DFT results

Crystal; Space group; System; Functional; Remark; Result
polar orthorhombic HfO2; Pca2_1; N_O defect, charge +2, spin 1/2, on the O site with 3 Hf at a mean 2.10 Å, about C1 symmetry, nucleus: O with 1 N at 1.39 Å and 3 Hf at 2.21 to 2.42 Å, 1.39 Å from the atom with the most spin; r2SCAN on HSE06 geometries; the electron may be partly the host's own; "quadrupole coupling eQVzz/h of ¹⁷O -11.3 MHz; net spin on the atom (in its Voronoi cell) 0.132 electrons"
HfZrO4; Pc; interstitial N, polar orthorhombic phase, Hf and Zr in alternate (001) planes, charge 0, spin 1/2, about C1 symmetry, nucleus: O with 2 Zr at 2.01 to 2.22 Å and 1 Hf at 2.14 Å, 2.53 Å from the atom with the most spin; PBEsol on HSE06 geometries; the sign means little, as η is near 1; quadrupole coupling eQVzz/h of ¹⁷O 1.28 MHz
alpha-quartz SiO2; P3221; Sn on Si's site next to a vacancy of O, charge +1, spin 1/2, about C1 symmetry, nucleus: O with 1 Si at 1.60 Å and 1 Sn at 1.95 Å, 1.95 Å from the atom with the most spin; r2SCAN on HSE06 geometries; this charge is never the stable one; "quadrupole coupling eQVzz/h of ¹⁷O -5.12 MHz; net spin on the atom (in its Voronoi cell) 0.123 electrons"
InGaZnO4; P2/m; (Vac_Zn + Si_Ga) complex, Ga and Zn ordered in rows, charge 0, spin 1/2, about C1 symmetry, nucleus: O with 2 Ga at 1.87 to 2.18 Å and 2 Zn at 2.01 to 2.03 Å, 2.54 Å from the atom with the most spin; r2SCAN on HSE06 geometries; this charge is never the stable one; "quadrupole coupling eQVzz/h of ¹⁷O -2.77 MHz; net spin on the atom (in its Voronoi cell) 0.088 electrons"
θ-Al2O3; C2/m; vacancy of O, charge +1, spin 1/2, on the O site with 3 Al at a mean 1.83 Å, about Cs symmetry, nucleus: O with 3 Al at 1.76 to 1.89 Å, 3.45 Å from the atom with the most spin, mean of 2 alike; r2SCAN on HSE06 geometries; this charge is never the stable one; "quadrupole coupling eQVzz/h of ¹⁷O 3.34 MHz; net spin on the atom (in its Voronoi cell) 0.018 electrons"
B4 ZnO; -; Ag_Zn defect, charge +1, spin 1, about Cs symmetry, nucleus: O with 4 Zn at 1.95 to 1.98 Å, 5.1 Å from the atom with the most spin, mean of 2 alike; r2SCAN on HSE06 geometries; -; "quadrupole coupling eQVzz/h of ¹⁷O -0.55 MHz; net spin on the atom (in its Voronoi cell) 0.025 electrons"
rutile GeO2; P42/mnm; vacancy of Ge next to interstitial H, charge -2, spin 1/2, about Cs symmetry, nucleus: O with 2 Ge at 1.91 to 1.92 Å, with the most spin; r2SCAN on HSE06 geometries; -; "quadrupole coupling eQVzz/h of ¹⁷O -10.9 MHz; net spin on the atom (in its Voronoi cell) 0.778 electrons"
bixbyite In2O3; -; (O_i + Ti_In) complex, charge 0, spin 1/2, on the In site with 6 O at a mean 2.19 Å, about C1 symmetry, nucleus: O with 1 Ti at 2.10 Å, 3 In at 2.12 to 2.23 Å and 1 O at 2.40 Å, 2.4 Å from the atom with the most spin; HSE; "this charge is never the stable one; the sign means little, as η is near 1"; "quadrupole coupling eQVzz/h of ¹⁷O -1.05 MHz; field-gradient asymmetry η 0.97"
baddeleyite (ZrO2); -; Zr_i defect, charge +1, spin 1/2, about C1 symmetry, nucleus: O with 4 Zr at 2.13 to 2.28 Å, 3.41 Å from the atom with the most spin; r2SCAN on HSE06 geometries; -; "quadrupole coupling eQVzz/h of ¹⁷O -0.88 MHz; net spin on the atom (in its Voronoi cell) 0.038 electrons"